Calculated properties

Formula; Space group; Method; Remark; Alloy formation enthalpy from the Fm-3m parent compounds AlTe and AlSe [meV/atom]
monoclinic Al3Te2Se; C2/m; SevenNet-l3i5 (machine-learned potential); doubtful: the cell and its end members may not have kept one structure; 6.337